Within HSE06 on r2SCAN geometries, an O atom (of a hydroxyl; neighbours Ga at 1.89 Å (which has 4 O), Ga at 1.89 Å (4 O); H at 1.005 Å; 1.0 Å from the defect) at interstitial H (charge +1; as a hydroxyl; nearest metals Ga at 2.4 Å, Zn at 2.6 Å, Ga at 2.6 Å, Ga at 3.1 Å and Zn at 3.1 Å) in amorphous InGaZnO4 (remark: such values missed their lab check; a learned potential made the glass) is found to have a quadrupole coupling C_Q of ¹⁷O of 7.12 MHz and a field-gradient asymmetry η of 0.48.